Simulation summary

Within GW (G₀W₀@HSE06), CdInSbS (No. 160) is found to have a calculated E_gap of 0.5 eV.
KPr(SeO4)2 (No. 14) was studied in r2SCAN meta-GGA, where its per-atom electron population of the occupied K(3p) states equals 6.0, its occupied K 3p band centre relative to the VBM equals -10.24 eV, its per-atom electron population of the occupied Pr(5d) states equals 1.1, its occupied Pr 5d band centre relative to the VBM equals -3.02 eV, its per-atom electron population of the occupied Se(4p) states equals 1.4 and its occupied Se 4p band centre relative to the VBM equals -5.09 eV.
Within r2SCAN+rVV10, C8H10ClNO3 (No. 2) is found to have a per-atom electron population of the occupied N(2p) states of 3.5, an occupied N 2p band centre relative to the VBM of -6.22 eV, a per-atom electron population of the occupied Cl(3p) states of 5.7 and an occupied Cl 3p band centre relative to the VBM of -0.30 eV.
Ni3TeSe (P21/m) was studied in r2SCAN meta-GGA, where its d_NN(Ni–Se) equals 2.40 Å and its d_NN(Ni–Te) equals 2.49 Å.